Computed values

Zr2PdAl (space group P4/mmm), (110) surface, 4.2 Å film; HSE12s; theoretical band gap: 0.0 eV